Simulation summary

Ti2Ga3 [P4/m], (100) surface, 21.7 Å film; PET-MAD-S 1.6 (machine-learned potential); surface formation energy: 1.68 J/m^2